Calculated properties

4H-carborundum, B–O defect pair (B_C–O_C), lowest-energy structure taken separately for each charge / HSE06 (remark: not checked against measurements) / V_rel (q = +1, E_F = VBM) 3.7 Å^3 / relaxation volume ΔV_rel of the +1 charge state, Fermi energy at the conduction band edge 4.1 Å^3 / dE_f/dε_∥ ((001) biaxial strain, tension positive, charge state +1, E_F = E_VBM) -102 meV/% / strain derivative of the defect formation energy for uniaxial stress along [100] (tensile strain positive), charge state +1, E_F at the VBM, minimum over defect orientations -44 meV/% / strain coefficient of the formation energy (tension positive) for uniaxial loading along [100] with free lateral relaxation, most positive over orientations, charge +1, Fermi level at E_V -33 meV/%
wurtzite aluminium nitride, B–C defect pair (B_Al–C_N), lowest-energy structure taken separately for each charge / HSE06 (remark: not checked against measurements) / V_rel (q = +2, E_F = VBM) -0.6 Å^3 / relaxation volume ΔV_rel of the +2 charge state, Fermi energy at the conduction band edge 13.4 Å^3 / dE_f/dε_∥ ((001) biaxial strain, tension positive, charge state +2, E_F = E_VBM) 287 meV/% / strain derivative of the defect formation energy for uniaxial stress along [100] (tensile strain positive), charge state +2, E_F at the VBM, minimum over defect orientations 70 meV/% / strain coefficient of the formation energy (tension positive) for uniaxial loading along [100] with free lateral relaxation, most positive over orientations, charge +2, Fermi level at E_V 166 meV/%